Mg3NF3 [Pm-3m], gap: HSE06, wavelength: 589, thickness: 500 by r2SCAN with independent particles and HSE06's gap, at 589 nm → refractive index at 589 nm, if that lies below the direct gap 1.61, birefringence at 589 nm, if that lies below the direct gap 0.000